{"formula": "amorphous Al2O3 with 7.2 OH per nm²", "case": "reaction O-H* + MoF6 → O-MoF5* + HF at a full inhibitor layer of (dimethylamino)trimethylsilane (bound by SiMe3(NMe2) + H* → SiC3H9* + C2H7N; 2.7 per nm²), less one molecule per cell,, 1.11 nm² cell", "xc": "rev-vdW-DF2//r2SCAN+rVV10", "remark": "not checked against measurements; one patch of a glass that a learned potential made; the slab has a lower form", "shift of the transition-state energy by the inhibitor, inhibited less uninhibited surface, each at its best site [eV]": 0.29}